[Ir(NH$_3$)$_4$(H$_2$O)$_2$]4+ (solvent: water), octahedral coordination, spin doublet by B3LYP-D4/C-PCM with 12 explicit outer waters (remark: a structure keeps a stray imaginary mode; a species often fell apart among outer waters) → number of hydrogen bonds donated to the outer waters 12, number of hydrogen bonds accepted from the outer waters 0.00
[Ba(NH$_3$)(OH)(H$_2$O)$_5$]+ in water, capped-octahedral coordination, spin singlet by B3LYP-D4/C-PCM with 12 explicit outer waters → number of hydrogen bonds donated to the outer waters 10, number of hydrogen bonds accepted from the outer waters 4